compound; space group; method; shear modulus μ [GPa]; Young's modulus E [GPa]; transverse contraction ratio; mass per unit volume [g/cm³]; bulk modulus B [GPa]; AU
magnesium gallium sulfide; #82; r2SCAN meta-GGA; 24.0; 61.0; 0.27; 3.12; 43.9; 1.3